{"formula": "IGZO", "sg": "P2/m, no. 10", "case": "interstitial fluorine neighboring interstitial hydrogen, Ga and Zn ordered in rows, charge 0, atom: Ga with 5 O at 1.90 to 2.08 Å and 1 F at 1.93 Å, 1.9 Å from the defect", "xc": "HSE06 ΔSCF on r²SCAN geometries", "remark": "such values missed their lab check, which had only other elements", "change in gallium 2p binding energy from its perfect-crystal value [eV]": -0.05}